{"compound": "intermetallic Co3Ni", "space_group": "P6_3/mmc", "system": "-2.4% uniaxial deformation along [1-100]", "method": "PBEsol+DMFT", "highest long-lived on-site d-electron moment in the paramagnetic (PM) phase [Bohr magnetons]": 0.853, "max. instantaneous d moment [Bohr magnetons]": 1.621, "quasiparticle mass enhancement 1/Z": 2.287}